Simulation summary

Calculations on the recoil ejection of SiH from the surface of 4H-SiC(0001) with each top-layer Si atom saturated by one H (kick along the outward normal to the group SiH as a whole, which has 3 Si-C bonds to the surface and whose Si lies 1.49 Å below the highest atom, 0.98 nm² cell at 0 K, one trajectory after a recoil of 13.21 eV) with r2SCAN molecular dynamics yield a pull-back force on SiH at 100.53 fs of 0.09 eV/Å, a pull-back force on SiH at 124.87 fs of 0.08 eV/Å and a pull-back force on SiH at 150.03 fs of 0.05 eV/Å.